Calculated properties

HfO2(-111) (monoclinic, hydroxylated, terminal OH 2.3/nm², bridging OH 2.3/nm²), band of the Hf-O stretch of OH bonded to Al and Hf (one mode per cell) at the reacting site after the step O-H* + AlEt3 → O-AlEt2* + C2H6, A_cell = 1.3 nm²
functional: rev-vdW-DF2
remark: such values missed their lab check in r2SCAN+rVV10; the product may have lower forms
ν̃_harm: 418 cm-1

reaction NiCp(NO)* → Ni(Cp)* + NO* on Ni-terminated δ-Ni2Si(100) (axes b < a < c) precovered with 4.8 I per nm², lateral cell area: 1.05 nm²
functional: RPBE//rev-vdW-DF2
remark: no saddle was found on the path; the reactant is unbound in this method, so this means little
activation energy along the proposed path, from the adsorbed reactant: 0.22 eV

TaN in No. 189, C hopping between interstitial positions, kick-out configuration with C in place of N at the energy minimum, transport along the fastest axis [001]
functional: RPBE + harmonic transition-state theory on rescaled r²SCAN geometries and vibrations
remark: not checked against measurements; the lowest interstitial has a host atom off its site, which may take a high barrier to reach; in the undisturbed crystal it would dissolve less, bind to vacancies much more strongly and perhaps move faster; one saddle of the network is mostly a move of host atoms, with an assumed prefactor; a lower path may have been missed; most of the impurity would be trapped at vacancies, so a measured diffusivity would be lower; reaching this path from the most stable site may cost more
common logarithm of the diffusion constant in m² s⁻¹ at 100 °C: -66.5
common logarithm of the diffusion constant in m² s⁻¹ at 400 °C: -40.1
common logarithm of the diffusion constant in m² s⁻¹ at 800 °C: -27.9
diffusion activation energy Q (from the slope of the Arrhenius plot at 400 °C): 4.38 eV
base-10 logarithm of the Arrhenius prefactor for diffusion in m²/s at 400 °C: -7.4

Al-substituted rutile TiO2 (8-f.u. supercell, 2 Al_Ti, 1 oxygen vacancy), lowest-energy arrangement considered, (101) film with in-plane lattice parameters fixed to those of IrO2, SG P1, axes as in ideal rutile
functional: DFT-PBEsol
remark: not checked against measurements; the film keeps a shear from its dopants' order; undoped rutile TiO2 comes out much too soft; includes local shifts around the defects
ionic polarisation using formal charges: 13.3 μC/cm²

RuO(EtCp) adsorbed on Ru(10-15) precovered with 11.8 O per nm², lateral cell area: 1.35 nm²
functional: RPBE//rev-vdW-DF2
remark: the same calculation in rev-vdW-DF2 missed its lab check on clean surfaces; the layer rearranges into a higher form than its reference, and a lower one may exist; an adsorbate's ring lies on the surface, and has nearly left its metal; the search may have missed a lower arrangement of the layer; it binds differently on the clean surface
adsorption energy relative to that on the clean surface (positive = destabilized): 2.46 eV

amorphous oxide of Ga and Zn in the atomic ratio 1:1, Ga atom (bonded to 5 O; 3.98 Å from the defect) at an O vacancy (charge 0; the missing O was bonded to 2 Ga and 1 Zn; nearest metals Ga at 1.2 Å, Ga at 1.6 Å, Zn at 2.1 Å, Zn at 2.8 Å and Ga at 3.2 Å)
functional: HSE06 on r²SCAN geometries
remark: such values missed their lab check; a learned potential made the glass
⁷¹Ga quadrupolar coupling constant C_Q: -16.9 MHz

adsorbate-free (100) surface of Si0.5Ge0.5 with p(2×2)-ordered tilted dimers, C atom (bonded to H, 2 C and O) of intact adsorbed iPrOH, surface coverage 0.82 nm⁻²
functional: r²SCAN on r²SCAN+rVV10 geometries
remark: one random arrangement of the alloy; less sure, as electrons probably drifted into a level that the hole pulls down
Bader atomic charge q(C) in the core-hole final state, hole charge counted: -0.69 e
Bader electrons gained by the adsorbate upon core-hole creation (overestimates the charge transfer): 0.25

the gas-phase dissociation WOCl4(thf) → WOCl4 + THF, thf: tetrahydrofuran
functional: ωB97M-V//ωB97X-D3(BJ)
remark: not checked against measurements
bond cleavage energy at 0 K: 0.93 eV

amorphous oxide of Ga and Zn in the atomic ratio 5:1, O atom (bonded to 2 Ga and 1 Zn; 3.55 Å from the defect) at an O vacancy holding two H (charge 0; as two H on metals; the missing O was bonded to 3 Ga; nearest metals Ga at 1.7 Å, Ga at 1.9 Å, Ga at 2.1 Å, Zn at 2.9 Å and Ga at 3.0 Å)
functional: DFT-r2SCAN
remark: such values missed their lab check; a learned potential made the glass
nuclear quadrupole coupling constant C_Q of ¹⁷O: 5.40 MHz
ηQ: 0.81

GaAs in No. 216, Ga-site Ni at the Ga-core Frank partial dislocation of vacancy character, (111) stacking fault bounded by a 1/3⟨111⟩ partial running along ⟨110⟩, minimum-energy core found, linear defect density 1 per 16.0 Å
functional: DFT-r2SCAN
nearest-neighbour distance of Ni in the bulk, charge state -1: 2.35 Å
q_Löwdin(Ni), bulk, defect charge -1: 0.81 e
Hirshfeld-projected atomic moment of nickel in the bulk for defect charge -1: 1.25 μB

4H-SiC, Ti–C defect pair (Ti_Si–C_i), 4H polytype, charge +2, on the Si site with 4 C at 1.88 to 1.89 Å and the C site with 4 Si at 1.89 Å, atom: Ti with 6 C at 1.98 to 2.80 Å and 3 Si at 2.62 to 2.64 Å, part of the defect
functional: r²SCAN ΔSCF
remark: such values missed their lab check, which had only other elements
Ti 2p BE shift referenced to the titanium-on-silicon defect with charge 0: 0.65 eV
Ti 2p initial-state CLS vs. Ti_Si (q = 0): 0.74 eV
final-state screening term in ΔEB(Ti 2p) relative to Ti_Si(q = 0): -0.09 eV

interstitial H near the interface between nitrided SiO2 and the polar faces of 4H-SiC, in amorphous SiO2, 0.2 Å from interface 2 (nitrided SiO2 on C-face 4H-SiC(000-1)), bonded to 1 N for q = +1 and 1 C for q = -1
functional: DFT-HSE06
remark: one site in one model; its rebonding leaves an atom further out short of a bond; this method missed its lab check
isotropic hyperfine constant a_iso for C-13 on the atom carrying the most spin, charge state 0: 101.3 MHz

Ta adatom on freestanding pristine 1H-WSe2 monolayer, biaxially stretched by 4%, where the atom settles on the sheet
functional: r²SCAN+rVV10
Bader charge of Ta: 0.78 e
Hirshfeld magnetic moment of Ta: 2.92 μB
net magnetic moment (spin): 5 μB
nearest-neighbour Ta–Se distance: 2.52 Å
nearest-neighbour Ta–W distance: 3.06 Å

rutile GeO2 in P42/mnm, Cd on Ge's site, charge -1, spin 1/2, about D2h symmetry, nucleus: O with 2 Ge at 1.79 Å and 1 Cd at 2.11 Å, 2.11 Å from the atom with the most spin, mean of 2 alike
functional: DD-PBE0 on HSE06 geometries
remark: the sign means little, as η is near 1
quadrupolar coupling constant χ of oxygen-17: 6.63 MHz

β-Si3N4(0001) with 6.0 NH2 and 6.0 NH per nm², etch step (*N)2(*NH)Si(NH2) + HF(g) + HF(g) → (*N)(*NH)SiF(NH2) + *NH + HF(g) (HF breaking the Si-N back bond (to *N), with a second HF as the proton's relay), 1.50 nm² cell
functional: transition-state theory on HSE06-D3(BJ)//r²SCAN+rVV10
remark: r2SCAN+rVV10 missed its lab check on barriers; a higher saddle may lie on the way; the products lie above the transition state; the saddle covers only a later part of the step; this method's largest rise lies between other states
log10 of the surface reaction rate constant in s⁻¹ at 25 °C, from the adsorbed state: -20.8
log10 of the surface reaction rate constant in s⁻¹ at 250 °C, from the adsorbed state: -6.5
log10 of the surface reaction rate constant in s⁻¹ at 600 °C, from the adsorbed state: 1.1

Nb2N in No. 162, Mn at the N position, most stable of the symmetry-inequivalent sites, chemical-potential limits from the pure elements or the onset of spontaneous vacancies, other compounds neglected
functional: DFT-r2SCAN
remark: not checked against measurements
dissolution energy of Mn from bulk Mn (Nb-rich): 3.56 eV
dissolution energy of Mn from bulk Mn (N-rich): 6.71 eV

InGaZnO4 in P2/m, S on O's site, Ga and Zn ordered in rows, charge 0, Cs symmetry, atom: the defect's S, with 1 Ga and 3 In as neighbours
functional: DFT-r2SCAN
remark: the structure may be metastable in r2SCAN
largest principal self-force constant with all other atoms frozen: 23.6 eV/Å²
self-force constant along the middle principal axis with the rest of the lattice frozen: 10.6 eV/Å²
self-force constant along the softest principal axis with the rest of the lattice frozen: 10.1 eV/Å²

perovskite CaTiO3 with 6 Ba for Ca and 6 Hf for Ti in 8 formula units, one quasi-random cell, stress-free, space group P1, pseudocubic axes a ≤ b ≤ c
functional: r²SCAN+rVV10
remark: not checked against measurements
unit cell parameter a: 4.083 Å
b-axis length: 4.088 Å
c lattice parameter: 4.116 Å
Vf.u.: 68.71 Å3

5-coordinate surface site on α-AlF3(01-12), reaction Al(NMe3)* + 3 F* → Al vacancy + AlF3(NMe3)(g) at a top Al atom (originally bonded to 5 F), A = 1.92 nm² per surface cell
functional: HSE06-D3(BJ)//r²SCAN+rVV10
remark: not checked against measurements
E_des of the etch product: 4.94 eV

amorphous In-Ga-Zn-O (In:Ga:Zn = 1:1:4), Zn atom (bonded to 4 O; 3.60 Å from the defect) at an O vacancy with one H 2.9 Å away (charge -1; as H on metal; the missing O was bonded to 4 Zn; the metals nearest to the vacant site are Zn at 1.1 Å, Zn at 1.6 Å, Zn at 2.2 Å, Zn at 3.2 Å and Zn at 3.3 Å)
functional: HSE06 on r²SCAN geometries
remark: such values missed their lab check; a learned potential made the glass; metals trap two of the electrons, and in HSE06 such forms are almost never as stable as charge +1; includes a lasting rearrangement of the glass; the sign means little, as η is near 1
zinc-67 quadrupolar coupling C_Q: 28.2 MHz

gas-phase dissociative ionization e⁻ + NiCl2(tmeda) → NiCl2⁺ + tmeda + 2 e⁻, tmeda: tetramethylethylenediamine
functional: ωB97M-V//ωB97X-D3(BJ)
remark: not checked against measurements; a ground state's spin is unsure; spin-contaminated
thermochemical reaction threshold ΔE(0 K): 13.78 eV

hydroxylated wurtzite ZnO(0001) with a bridging OH density of 5.6 × 10¹⁴ cm⁻², C atom (in C6H15InN; bonded to 2 H and 2 C) of the adsorbed product of the step O-H* + InMe2(dmp) → O-InMe(dmp)* + CH4 (dmp = 3-dimethylaminopropyl), surface coverage 0.92 nm⁻²
functional: r²SCAN on r²SCAN+rVV10 geometries
remark: the slab has an unscreened polarization field; the product may have lower forms
ground-state q_Bader(C): 0.03 e
Bader atomic charge q(C) in the core-hole final state, hole charge counted: -1.09 e
Bader electrons gained by the adsorbate upon core-hole creation (overestimates the charge transfer): 0.13

Pd2Si in No. 189, carbon trapped by the palladium vacancy, most stable of the nonequivalent Pd vacancy sites
functional: r²SCAN+rVV10 on rescaled r²SCAN geometries
remark: not checked against measurements
log₁₀(N_vac/N_host) for a trapped C fraction of 0.5 at T = 100 °C: -4.3
log₁₀(N_vac/N_host) for a trapped C fraction of 0.5 at T = 400 °C: -2.9
log₁₀(N_vac/N_host) for a trapped C fraction of 0.5 at T = 800 °C: -2.2

Ta2AlC in No. 194, Pt interstitial
functional: PBEsol on r²SCAN geometries
remark: not checked against measurements
E_sol(Pt) vs. bulk Pt: -0.11 eV

clean Si(100)-p(2×2) (buckled dimers) + 10.2 Cl/nm², one impact of a neutral 15 eV Ar atom, polar angle 0°, aim offset 0.1 Å from the middle of the largest open gap between the top atoms, incoming line 0.29 Å from Cl (1.1 Å below top) and 0.60 Å from Si (3.0 Å below top), 0 K substrate, depths below the host's highest atom, negative above it
functional: r²SCAN molecular dynamics
remark: one trajectory, not a mean
projectile's kinetic energy 89.6 fs into the simulation: 0.54 eV
projectile's kinetic energy 128.6 fs into the simulation: 0.49 eV
projectile's kinetic energy 206.6 fs into the simulation: 0.51 eV
projectile's kinetic energy 284.6 fs into the simulation: 0.50 eV
projectile's kinetic energy 323.6 fs into the simulation: 0.49 eV
projectile's kinetic energy 407.6 fs into the simulation: 0.48 eV

bare monoclinic-phase ZrO2 (-111) substrate, surface Zr atom (bonded to 6 O, and to I of the adsorbate; 1.3 Å below the adsorbate-free surface's top heavy atom) beside reacted HI (split into I (on Zr) and H (on O)), surface coverage 0.75 nm⁻²
functional: PBEsol ΔSCF on r²SCAN+rVV10 geometries
remark: its lab check passed, but had no case like this; other products may be lower; less sure for a transition metal in a compound
binding energy offset of the zirconium 3d5/2 photoemission peak from the substrate's own peak: -0.05 eV

amorphous In-Ga-Zn-O (In:Ga:Zn = 1:4:1), O atom (bonded to 3 In and 1 Ga; 3.23 Å from the defect) at interstitial H (charge -1; as H on metal; nearest metals In at 1.9 Å, Ga at 1.9 Å, Zn at 2.6 Å, Ga at 2.8 Å and Zn at 3.1 Å)
functional: LAK on r²SCAN geometries
remark: such values missed their lab check; a learned potential made the glass; usually not the lowest form at this charge; includes a lasting rearrangement of the glass
nuclear quadrupole coupling constant C_Q of ¹⁷O: 1.97 MHz

0.5 ML O(3-fold hollow)/W(110)-(2×1), surface W atom (bonded to O and 10 W, and to O and Ru of the adsorbate; 1.2 Å below the adsorbate-free surface's top heavy atom) beside reacted RuO4 (split into O2Ru (on W) and 2 × O (on W)), surface coverage 0.88 nm⁻²
functional: r²SCAN ΔSCF on r²SCAN+rVV10 geometries
remark: its lab check passed, but had no case like this; other products may be lower
W 4f7/2 core-level binding energy (CLBE, Fermi-level reference, aligned to one measured peak): 31.62 eV
binding energy offset of the tungsten 4f7/2 photoemission peak from the substrate's own peak: 0.23 eV
initial-state W 4f7/2 chemical shift referenced to the substrate signal: 0.22 eV
final-state term of ΔEB(W 4f7/2) relative to the substrate peak: 0.01 eV

clean (010) surface of β-Ga2O3, surface Ga atom (bonded to 3 O, and to O of the adsorbate; 0.2 Å below the adsorbate-free surface's top heavy atom) beside intact adsorbed hexafluoroacetylacetone (enol), surface coverage 0.73 nm⁻²
functional: PBEsol ΔSCF on r²SCAN+rVV10 geometries
remark: its lab check passed, but had no case like this; the surface is metastable, as it has a lower form; at best metastable, as a reacted form is lower; a bond of the surface opens
binding energy offset of the gallium 2p3/2 photoemission peak from the substrate's own peak: 0.09 eV

Zr at the Σ11 (332)[1-10] symmetric tilt grain boundary in fcc Cu, one solute atom per 1.20 nm²
functional: DFT-r2SCAN
remark: only its sign was checked against measurements
Rice-Wang ΔW_sep per solute, most favorable free-surface site on either side of the fracture (< 0 embrittling): 0.33 eV
work of separation with solute minus that without, per area (solute at the most stable site of either fracture surface): 0.04 J/m^2

beryllium and silicon co-doped zinc blende AlN, 25 at.% Be and 25 at.% Si on the cation sublattice, zero stress, one Al24Be12Si12N48 special quasirandom structure (SQS)
functional: DFT (LDA)
remark: not checked against measurements
a lattice parameter: 4.197 Å

diamond-cubic Ge in Fd-3m, C on Ge's site next to interstitial F, at the measured lattice, charge +1, Cs symmetry, local vibrational mode: the 3rd highest of 4, mainly a stretch of Ge-F
functional: RPBE
harmonic mode frequency ω (64-site supercell, Brillouin zone sampled at one point): 462 cm-1